DFT results

According to GGA-PBE, Zn5MgO6 [Cm] (ε_[001] = +1.2%, uniaxial) has a hole mass (harmonic mean over directions) of 0.578 m_e, an energy relative to the unstrained cell of 0.545 meV/atom and a uniaxial stress, positive in tension of 1.283 GPa. According to GFN1-xTB (tight binding), ordered Hf0.25Ti0.75O2 [C222] (+2.25% strain along [100], no Poisson relaxation) (remark: doubtful) has a hole mass (harmonic mean over directions) of 1.570 m_e.